Calculated properties

| formula | theory | remark | result |
|---|---|---|---|
| PbSnO3/BaTi0.75Zr0.25O3 interface (substrate: BaTi0.75Zr0.25O3(001)) | a dielectric-dependent hybrid+SOC | - | VBM of PbSnO3 relative to BaTi0.75Zr0.25O3 0.456 eV; calculated bandgap of PbSnO3 3.012 eV; calculated bandgap of BaTi0.75Zr0.25O3 3.402 eV |
| NbN(10-11) [P-6m2] deposited on CdS(10-10) [P6_3mc] | r²SCAN+rVV10 | this method failed a lab check: work of separation | work of separation 2.02 J/m^2 |
| Sc5Ge3(0001) [P6_3/mcm] deposited on Ba2NF(0001) [R-3m] | r²SCAN+rVV10 | this method failed a lab check: work of separation | work of separation 1.30 J/m^2 |
| R-3 ZnSnF6(01-12) on P-3m1 CaMg2As2(0001) | r²SCAN+rVV10 with HSE06 band edges | - | VBM of ZnSnF6 relative to CaMg2As2 -6.15 eV; CBM of ZnSnF6 relative to CaMg2As2 -1.67 eV |
| Mo(110) on N-ended TaN(0001) (tungsten carbide structure) | r²SCAN+rVV10 | - | work of separation 5.81 J/m^2; min(W_sep, 2γ_metal) 5.81 J/m^2; equilibrium wetting angle θeq 44 degrees; separation between the metal and substrate slabs 1.49 angstrom |
| Pt(111) on YAlO3(100) (orthorhombic perovskite structure) | r²SCAN+rVV10 | - | separation between the metal and substrate slabs 2.04 angstrom |
| NiSi2(110) [Fm-3m] deposited on AgCuS(010) [Cmcm] | r²SCAN+rVV10 with HSE06 band edges | this method failed a lab check: a barrier's change between two metals on one substrate | n-type barrier height 0.61 eV; p-type barrier height 0.52 eV |
| SnSe(111) [Cmcm]/Sr2SnS4(010) [Ama2] junction | r²SCAN+rVV10 with HSE06 band edges | - | VBM of SnSe relative to Sr2SnS4 1.56 eV; CBM of SnSe relative to Sr2SnS4 -1.54 eV |